Simulation summary

Formula; Case; Functional; Remark; Layer-7-to-top-layer segregation energy, negative if favourable [eV]; Segregation energy from the seventh atomic layer to the third atomic layer (negative if favourable) [eV]; Layer-7-to-layer-5 segregation energy, negative if favourable [eV]
clean InP(001) with the (2×4) mixed-dimer reconstruction; neutral Se atom on P's site, 2.77 nm² slab cell; r²SCAN+rVV10; "this method missed its lab check; the reference's carrier lies at the surface, so it depends on that one's depth"; -0.84; -0.51; -0.12